Simulation summary

tetragonal MoWCd2O8 in I-4, No. 82 was studied in r2SCAN, where its theoretical minimum direct energy gap equals 3.12 eV.